First-principles data

a Σ7 twist (0001) grain boundary in Ru by r2SCAN meta-GGA -> grain boundary energy (GBE) 1.18 J/m2, grain boundary expansion 0.120 Å, GB resistance-area product (RA) 0.615 fΩ m²
Σ5 (310) symmetric tilt grain boundary in molybdenum by r2SCAN (on a learned potential's structure, mesh ang: 45) -> grain boundary energy (GBE) 1.852 J/m2